NaIF2 in P6_3/mmc, no. 194 by r²SCAN → average electron effective mass 0.71 m_0
Ga3AlP2Sb2 in Pmm2 by GGA-PBEsol (remark: doubtful: the gap is so narrow that the bands may be inverted) → average electron effective mass 0.06 m_0
ScCu2YO4 in P-3m1, no. 164 by r²SCAN → average electron effective mass 0.94 m_0
RbLiZnO2 in C2/m, no. 12 by GGA-PBEsol → average electron effective mass 0.33 m_0
Be3CdZn2Se6 in P3m1, no. 156 by GGA-PBEsol → average electron effective mass 0.17 m_0
Ba2Ag2Bi2Se5S in Pm, no. 6 by SCAN+rVV10 → average electron effective mass 0.33 m_0
CaMgC3 in Pmn2_1, no. 31 by r²SCAN+D3(BJ)-ATM → average electron effective mass 0.57 m_0
CaAgAsO4 in I-4 by vdW-DF-cx (remark: doubtful: it relaxed to a cell whose proportions differ from the given one's by over 8%) → average electron effective mass 0.49 m_0